Computed values

the aqueous equilibrium [ZrF2(OH)2(H2O)2] + HF + H2O ⇌ [ZrF3(OH)(H2O)4] was studied in ωB97M-V/SMD//B3LYP-D4 with no outer waters (remark: not checked against measurements, and ωB97M-V/SMD's mean absolute error on binding constants is 8.1 log units), where its logarithm of the equilibrium constant (log_10 K) at 25 °C equals 5.0 and its standard free energy of reaction (ΔG°_r, 25 °C) equals -28.4 kJ/mol.
the aqueous equilibrium [Sb(OH)4]⁻ + C6H6O2 ⇌ [Sb(C6H4O2)(OH)2]⁻ + 2 H2O (ligand, in any protonation state: catecholate) was studied in ωB97M-V/SMD//B3LYP-D4 with 12 explicit outer waters plus a DLPNO-CCSD(T) correction found without them (remark: not checked against measurements, and ωB97M-V/SMD's mean absolute error on binding constants is 1.8 log units), where its logarithm of the equilibrium constant (log_10 K) at 25 °C equals 10.0.
the reaction [Si(OH)4] + HF ⇌ [SiF(OH)3] + H2O in aqueous solution was studied in ωB97M-V/SMD//B3LYP-D4 with no outer waters (remark: not checked against measurements, and ωB97M-V/SMD's mean absolute error on binding constants is 8.1 log units), where its logarithm of the equilibrium constant (log_10 K) at 25 °C equals 6.5 and its standard free energy of reaction (ΔG°_r, 25 °C) equals -37.2 kJ/mol.
the reaction [MoO3(OH)]⁻ + C2H6O2 ⇌ [MoO3(C2H5O2)]⁻ + H2O in aqueous solution (ligand, in any protonation state: ethylene glycol) was studied in r2SCAN-D4/SMD//B3LYP-D4 with 12 explicit outer waters (remark: not checked against measurements, and ωB97M-V/SMD's mean absolute error on binding constants is 1.8 log units), where its logarithm of the equilibrium constant (log_10 K) at 25 °C equals -1.3.
the aqueous equilibrium [MoO4]²⁻ + C2H5NO2 ⇌ [MoO3(C2H4NO2)(OH)]²⁻ (ligand, in any protonation state: glycinate) was studied in PBE0-D3(BJ)/SMD//B3LYP-D4 with no outer waters (remark: not checked against measurements, and ωB97M-V/SMD's mean absolute error on binding constants is 8.1 log units), where its logarithm of the equilibrium constant (log_10 K) at 25 °C equals -3.8.
Within DLPNO-CCSD(T)/CBS//B3LYP-D4 plus ωB97M-V/SMD solvation with no outer waters, the association equilibrium [SiO2(OH)2]²⁻ + C2H2O4 ⇄ [Si(C2O4)(OH)4]²⁻ in aqueous medium (ligand, in any protonation state: oxalate) (remark: not checked against measurements, and ωB97M-V/SMD's mean absolute error on binding constants is 8.1 log units) is found to have a logarithm of the equilibrium constant (log_10 K) at 25 °C of 21.1.
the aqueous equilibrium [Hf(OH)2(H2O)6]²⁺ + Cl⁻ + H⁺ ⇌ [HfCl(OH)(H2O)6]²⁺ + H2O was studied in ωB97M-V/SMD//B3LYP-D4 with no outer waters and a literature proton hydration energy (remark: not checked against measurements, and ωB97M-V/SMD's mean absolute error on binding constants is 8.1 log units), where its logarithm of the equilibrium constant (log_10 K) at 25 °C equals 5.0 and its standard free energy of reaction (ΔG°_r, 25 °C) equals -28.5 kJ/mol.
the aqueous equilibrium [MoO3(OH)]⁻ + C9H7NO ⇌ [MoO3(C9H6NO)(H2O)]⁻ (ligand, in any protonation state: 8-hydroxyquinolinate) was studied in PBE0-D3(BJ)/SMD//B3LYP-D4 with 12 explicit outer waters (remark: not checked against measurements, and ωB97M-V/SMD's mean absolute error on binding constants is 1.8 log units), where its logarithm of the equilibrium constant (log_10 K) at 25 °C equals 3.2.
Within r2SCAN-D4/SMD//B3LYP-D4 with no outer waters, the reaction [Ge(OH)5]⁻ + HF ⇌ [GeF(OH)4]⁻ + H2O in aqueous solution (remark: not checked against measurements, and ωB97M-V/SMD's mean absolute error on binding constants is 8.1 log units) is found to have a logarithm of the equilibrium constant (log_10 K) at 25 °C of 10.5.
Within DLPNO-CCSD(T)/CBS//B3LYP-D4 plus ωB97M-V/SMD solvation with no outer waters, the aqueous equilibrium [WO2(OH)2(H2O)2] + C2H4O3 ⇌ [WO(C2H2O3)(OH)2(H2O)] + 2 H2O (ligand, in any protonation state: glycolate) (remark: not checked against measurements, and ωB97M-V/SMD's mean absolute error on binding constants is 8.1 log units) is found to have a logarithm of the equilibrium constant (log_10 K) at 25 °C of 2.5.
Within ωB97M-V/SMD//B3LYP-D4 with 12 explicit outer waters plus a DLPNO-CCSD(T) correction found without them, the reaction [TaF2(OH)4]⁻ + HF ⇌ [TaOF3(OH)(H2O)]⁻ + H2O in aqueous solution (remark: not checked against measurements, and ωB97M-V/SMD's mean absolute error on binding constants is 1.8 log units) is found to have a logarithm of the equilibrium constant (log_10 K) at 25 °C of 12.5.
the reaction [TaO(C2H4NO2)(OH)2(H2O)] + C2H5NO2 ⇌ [TaO(C2H4NO2)2(OH)(H2O)] + H2O in aqueous solution (ligand, in any protonation state: glycinate) was studied in ωB97M-V/C-PCM//B3LYP-D4 with no outer waters (remark: not checked against measurements, and ωB97M-V/SMD's mean absolute error on binding constants is 8.1 log units), where its logarithm of the equilibrium constant (log_10 K) at 25 °C equals 5.2.
Within ωB97M-V/SMD//B3LYP-D4 with no outer waters, the aqueous equilibrium [Hf(H3SiO4)(OH)3(H2O)2] + H4SiO4 ⇌ [Hf(H3SiO4)2(OH)2(H2O)2] + H2O (ligand, in any protonation state: silicate) (remark: not checked against measurements, and ωB97M-V/SMD's mean absolute error on binding constants is 8.1 log units) is found to have a logarithm of the equilibrium constant (log_10 K) at 25 °C of 4.7 and a standard free energy of reaction (ΔG°_r, 25 °C) of -27.1 kJ/mol.
the reaction [Ge(OH)4] + C3H4O4 ⇌ [Ge(C3H3O4)(OH)3] + H2O in aqueous solution (ligand, in any protonation state: malonate) was studied in ωB97M-V/SMD//B3LYP-D4 with no outer waters (remark: not checked against measurements, and ωB97M-V/SMD's mean absolute error on binding constants is 8.1 log units), where its logarithm of the equilibrium constant (log_10 K) at 25 °C equals -2.3 and its standard free energy of reaction (ΔG°_r, 25 °C) equals 13.4 kJ/mol.
Within ωB97M-V/SMD//B3LYP-D4 with no outer waters, the reaction [SiF(OH)3] + HF ⇌ [SiF2(OH)2] + H2O in aqueous solution (remark: not checked against measurements, and ωB97M-V/SMD's mean absolute error on binding constants is 8.1 log units) is found to have a logarithm of the equilibrium constant (log_10 K) at 25 °C of 4.7 and a standard free energy of reaction (ΔG°_r, 25 °C) of -27.1 kJ/mol.
Within ωB97M-V/C-PCM//B3LYP-D4 with no outer waters, the aqueous equilibrium [TaOF3(OH)(H2O)]⁻ + HF ⇌ [TaF4(OH)2]⁻ + H2O (remark: not checked against measurements, and ωB97M-V/SMD's mean absolute error on binding constants is 8.1 log units) is found to have a logarithm of the equilibrium constant (log_10 K) at 25 °C of 11.9.